First-principles data

MnCu4Sn [Cm], neutral interstitial O, cell size N_atoms = 36 | GGA-PBEsol | largest atomic shift in the host crystal 0.395 Å
Ti3Co2Ga3 [P-62m], (10-10) facet, 5.7 Å thick film | DFT-LDA | theoretical energy gap 0.00 eV
SrScAgSe3 [Cmcm] | PET-OMat-S+D3(BJ) (machine-learned potential) | enthalpy of formation -1.42 eV/atom
PtPd3Se8 [C2/m] | HSE06+D3(BJ) (remark: doubtful: it includes the strain energy of another functional's geometry) | enthalpy of formation -0.36 eV/atom
ZrFe5Ga7 [C2], neutral Ga vacancy (next to 6 Fe, 7 Ga and 1 Zr), cell size N_atoms = 26 | rMS-RPBEl | DOS near EF (about ±0.4 eV) 0.510 states/eV per atom | near-EF spin polarization -19.33 % | total spin magnetic moment of the cell 18.76 μB | max. atomic spin moment ms 2.423 μB
Cs2NaWF6 [Fm-3m], neutral F vacancy, cell size N_atoms = 30 | GGA-PBEsol (remark: doubtful: the average over energy may be far from the value at the Fermi level itself, and can even change the other way) | DOS near EF (about ±0.4 eV) 0.862 states/eV per atom
YScCS [R3m], (11-20) facet, 5.3 Å thick film | WC | E_vac − E_VBM 2.89 eV
Ti3AuH3 [Pm-3n], Sb replacing Au, 1-in-4 replacement | PET-MAD-S 1.6 (machine-learned potential) | substitution energy -0.27 eV
Fe5Co3B8 [Pmm2], Mn replacing Fe (site 2 of 5), 20% Mn-doped | GGA-PBEsol | DOS near EF (about ±0.4 eV) 0.660 states/eV per atom | near-EF spin polarization -22.74 % | total spin magnetic moment of the cell 5.279 μB | max. atomic spin moment ms 1.588 μB
Mg3Cd3S2Se4 [P3m1], Hg substituting for Cd (next to 3 S and 1 Se), 1 in 12 | r2SCAN+rVV10 | substitution energy 1.16 eV
Sr2Zr3O8 [C2/m], Sc replacing Zr (site 2 of 2), 1-in-6 replacement | SCAN0 (remark: doubtful: the k-mesh, or the interpolation on it, may be too coarse) | theoretical HOMO-LUMO gap 0.000 eV
Nb2WVS8 [Pmm2] | SOGGA (remark: doubtful) | near-EF spin polarization -6.52 %
TaNb5C6 [P-3m1], S replacing C (site 3 of 3), 1-in-24 replacement | GGA-PBEsol | DOS near EF (about ±0.4 eV) 0.324 states/eV per atom
Bi2Ge3O9 [P63/m] | HISS | theoretical widest gap in the density of states around EF 5.188 eV | theoretical HOMO-LUMO gap 5.188 eV
SnSi15 [Pmm2], Ge replacing Si (site 2 of 11), 1-in-30 replacement | HISS | theoretical widest gap in the density of states around EF 1.089 eV | theoretical HOMO-LUMO gap 1.089 eV
Ir3Rh [Pm-3m], (111) surface, 13.2 Å film | HSE (remark: doubtful: it includes the strain energy of another functional's geometry) | surface energy γ 2.63 J/m²
VMn2Co [Fm-3m] | MACE-MPA-0 (machine-learned potential) (remark: without LO-TO splitting) | ω_max(Γ) 212 cm⁻¹
Hf5ZrCo4 [P4/mmm] | GGA-PBEsol | total magnetic moment per atom 0.14 μB per atom
Y6RuRh5 [Cmmm], neutral Y-on-Rh antisite (site 1 of 3), vs. pure elements, 36 atoms/cell | SevenNet-l3i5 (machine-learned potential) | defect formation energy 2.64 eV
V5GaB2 [I4/mcm], neutral interstitial H, vs. pure elements, 32 atoms/cell | r2SCAN+SOC (remark: doubtful: it includes the strain energy of another functional's geometry) | defect formation energy -0.97 eV
Ca2Au3Zn6 [P-62m] | r²SCAN | cell parameter a 7.714 Å | lattice parameter c 4.107 Å | density 8.343 g cm⁻³ | ⟨dNN⟩ 2.660 Å | separation of the closest pair of atoms 2.524 Å
MnGa5 [I4/mcm], In substituting for Ga (9-fold site), 1 in 20 | r²SCAN | cell parameter a 6.478 Å | lattice parameter c 9.769 Å | ⟨dNN⟩ (dopant site, 9-fold coordination) 2.897 Å | per-atom volume change ΔV/V0 2.010 %
Au6Cu3Ga2 [P-1], neutral Au vacancy (next to 6 Au, 4 Cu and 2 Ga), 33-atom cell, from the pure elements | r²SCAN | defect formation energy 0.31 eV
Mg3La4 [P2/m], neutral La-on-Mg antisite, 28-atom cell, Mg-rich | GGA-PBEsol | defect formation energy 0.36 eV
MnCrIr6 [P-6m2] | HSE (remark: doubtful) | volume 13.9 A^3/atom
tungstic oxide [P21/m] | r2SCAN+rVV10 | cell parameter a 3.766 Å | unit cell dimension b 3.758 Å | lattice parameter c 7.172 Å | density 7.860 g cm⁻³ | ⟨dNN⟩ 1.810 Å | average distance from W to its 4 nearest neighbors 1.863 Å; vs lab value: WO3 (P21/c): density 7.16 g/cm³ (specific gravity)
Pd4Zn2GaSn [P4/mmm], neutral Zn vacancy (14-fold site), cell size N_atoms = 32 | r2SCAN+SOC | DOS near EF (about ±0.4 eV) 0.366 states/eV per atom
ZrIrAs [Imm2], neutral Zr vacancy (16-fold site), vs. pure elements, 24 atoms/cell | r²SCAN | defect formation energy 3.96 eV
Fe4Pd4Ni5 [I4/m], (100) facet, 4.7 Å thick film | GGA-PBEsol | theoretical energy gap 0.00 eV
MgZn3Ga2 [Immm], Sn replacing Mg, 1-in-6 replacement | HSE | substitution energy 1.14 eV
AuIn [P63/mmc], (10-10) facet, 7.4 Å thick film | HSE (remark: doubtful) | DOS near EF (about ±0.2 eV) 0.397 states/eV per atom
L21 FeCo2Ga, Ru replacing Fe, 1-in-8 replacement | GGA-PBEsol | DOS near EF (about ±0.4 eV) 0.532 states/eV per atom | near-EF spin polarization -15.11 % | total spin magnetic moment of the cell 39.56 μB | max. atomic spin moment ms 2.771 μB